Calculated properties

With DFT (r2SCAN), we obtain for the (100) Ag2BaGeS4 surface [I-42m] an E_surf of 0.4 J/m².
Calculations on the (101) GaPtTi2 surface [I4/mmm] with DFT (r2SCAN) yield an E_surf of 1.9 J/m².
Calculations on the (111) BeTa2 surface [I4/mcm] with DFT (r2SCAN) yield an E_surf of 3.1 J/m².
Calculations on the (103) SnHfS3 surface [Pnma] with r²SCAN+rVV10 yield an E_surf of 0.3 J/m².
With DFT (r2SCAN), we obtain for the (001) SnCa7N6 surface [Ibam] an E_surf of 1.1 J/m².
Calculations on the (2-1-13) surface of Zr6CN3 [R3] with r²SCAN+rVV10 yield an E_surf of 2.2 J/m².
With r²SCAN+rVV10, we obtain for the (103) SnIn2ZnSb4 surface [I-42m] an E_surf of 0.7 J/m².
With DFT (r2SCAN), we obtain for the (103) Nd5AsSe4 surface [Immm] an E_surf of 0.8 J/m².
Calculations on the (11-1) BeY6Se5 surface [C2/m] with DFT (r2SCAN) yield an E_surf of 0.9 J/m².
With DFT (r2SCAN), we obtain for the (001) Al2Y4O surface [I4/mmm] an E_surf of 0.8 J/m².
Calculations on the (110) YAsP4 surface [P2_1/m] with DFT (r2SCAN) yield an E_surf of 0.8 J/m².
With r²SCAN+rVV10, we obtain for the (061) surface of Ta3NbB [Cmcm] an E_surf of 3.2 J/m².